{"formula": "[WCl₂(OH)₄]²⁻ in aqueous solution", "case": "octahedral triplet, two unpaired electrons", "xc": "ωB97M-V/SMD//B3LYP-D4 with no outer waters", "intrinsic atomic orbital (IAO) charge of the W atom [e]": 1.56, "mean IAO partial charge on the Cl ligands [e]": -0.62, "average intrinsic atomic orbital (IAO) charge per OH ligand [e]": -0.58, "maximum hydrogen IAO charge [e]": 0.371, "W spin population": 1.87}
{"formula": "[WO₂(H₂SiO₄)(H₃SiO₄)(OH)(H₂O)]²⁻ in aqueous solution", "case": "distorted octahedral, singlet, ligand bound by 2 O, protonated at O ×5; ligand, in any protonation state: silicate", "xc": "ωB97M-V/SMD//B3LYP-D4 with no outer waters", "intrinsic atomic orbital (IAO) charge of the W atom [e]": 2.05, "sum of IAO partial charges over the atoms of the H₃SiO₄ ligand [e]": -0.68, "sum of IAO partial charges over the atoms of the H₂SiO₄ ligand [e]": -1.32, "average partial charge on an oxo oxygen atom from intrinsic atomic orbital analysis [e]": -0.78, "hydroxo ligand charge q(OH) from IAO population analysis [e]": -0.50, "net IAO charge on the coordinated water molecule [e]": 0.01}
{"formula": "WO₂(C₂H₄O₂)(OH)(H₂O)⁻ (aq)", "case": "distorted octahedral, singlet, ligand bound by 2 alcohol O; ligand, in any protonation state: ethylene glycol", "xc": "ωB97M-V/SMD//B3LYP-D4 with no outer waters", "intrinsic atomic orbital (IAO) charge of the W atom [e]": 2.04, "intrinsic atomic orbital charge on the ethylene glycol ligand [e]": -1.02, "average partial charge on an oxo oxygen atom from intrinsic atomic orbital analysis [e]": -0.81, "hydroxo ligand charge q(OH) from IAO population analysis [e]": -0.47, "net IAO charge on the coordinated water molecule [e]": 0.08, "maximum hydrogen IAO charge [e]": 0.421}